r2SCAN+rVV10 predicts that antimony substituting for cadmium in hexagonal CdH2O2 (1 out of 9) has a lattice constant a of 3.564 Å, a lattice constant c of 4.528 Å, a mean distance from the doped site to its 6 nearest neighbours of 2.293 Å and a change in volume per atom of 2.540 %.